{"formula": "FeSe", "sg": "Fm3̄m", "xc": "PET-OMat-S (machine-learned potential)", "remark": "not the ground state", "isotropic shear modulus μ (Hill approximation) [GPa]": 9.00, "aggregate Young's modulus Y (VRH) [GPa]": 26.29, "energy relative to the P63/mmc phase [meV per atom]": 137.0, "Poisson's ratio (Voigt–Reuss–Hill average)": 0.460, "speed of sound (longitudinal, polycrystalline) [km s⁻¹]": 4.343, "polycrystalline transverse sound velocity [km s⁻¹]": 1.179}
{"formula": "HfWN", "sg": "Cm", "xc": "PET-MAD-S 1.6 (machine-learned potential)", "isotropic shear modulus μ (Hill approximation) [GPa]": 117.4, "aggregate Young's modulus Y (VRH) [GPa]": 306.7, "Poisson's ratio (Voigt–Reuss–Hill average)": 0.307, "speed of sound (longitudinal, polycrystalline) [km s⁻¹]": 5.206, "polycrystalline transverse sound velocity [km s⁻¹]": 2.749, "ΘD (elastic) [K]": 385.1}
{"formula": "AlNiRhRu", "sg": "F4̄3m", "xc": "PET-OMat-S (machine-learned potential)", "isotropic shear modulus μ (Hill approximation) [GPa]": 82.30, "aggregate Young's modulus Y (VRH) [GPa]": 217.5, "c11 [GPa]": 251.6, "c12 [GPa]": 178.8, "c44 [GPa]": 140.7, "Poisson's ratio (Voigt–Reuss–Hill average)": 0.322}
{"formula": "NbY₃O₇", "sg": "Cmcm", "expt.": "NbY3O7 (Fm-3m): Young's modulus = 236 GPa", "xc": "MACE-MPA-0+D3(BJ) (machine-learned potential)", "isotropic shear modulus μ (Hill approximation) [GPa]": 80.39, "aggregate Young's modulus Y (VRH) [GPa]": 203.2}
{"formula": "NiCo₂Mn", "sg": "P4/mmm", "xc": "MACE-MPA-0 (machine-learned potential)", "isotropic shear modulus μ (Hill approximation) [GPa]": 93.49, "aggregate Young's modulus Y (VRH) [GPa]": 237.3, "c11 [GPa]": 274.8, "c12 [GPa]": 153.1, "c13 [GPa]": 128.1, "c33 [GPa]": 201.9}
{"formula": "Pt₃Co₃Fe₂", "sg": "P4mm", "xc": "PET-OMat-S (machine-learned potential)", "isotropic shear modulus μ (Hill approximation) [GPa]": 88.51, "aggregate Young's modulus Y (VRH) [GPa]": 220.2, "c11 [GPa]": 215.4, "c12 [GPa]": 101.3, "c13 [GPa]": 110.8, "c33 [GPa]": 213.8}
{"formula": "Al₃NAs₂", "sg": "I4̄m2", "xc": "PET-OMat-S (machine-learned potential)", "isotropic shear modulus μ (Hill approximation) [GPa]": 54.26, "aggregate Young's modulus Y (VRH) [GPa]": 135.7, "c11 [GPa]": 179.2, "c12 [GPa]": 42.51, "c13 [GPa]": 65.85, "c33 [GPa]": 116.7}
{"formula": "BaSe", "sg": "Fm3̄m", "case": "at the lattice parameters of BaS", "xc": "PBE+SOC", "isotropic shear modulus μ (Hill approximation) [GPa]": 26.11, "aggregate Young's modulus Y (VRH) [GPa]": 68.00, "c11 [GPa]": 134.1, "c12 [GPa]": 18.77, "c44 [GPa]": 14.37, "Poisson's ratio (Voigt–Reuss–Hill average)": 0.302}